Calculated properties

| compound | theory | remark | heat of reaction at 298 K (ΔH) [eV] |
|---|---|---|---|
| reaction Mo((CH3)3CN)2(N(CH3)2)2(g) → Mo(s) + 2 CH3C(CH2)CH3(g) + 4 HCN(g) + 5 H2(g) | ωB97M(2) with measured sublimation enthalpies | the same calculation in ωB97M-V missed its lab check | 6.50 |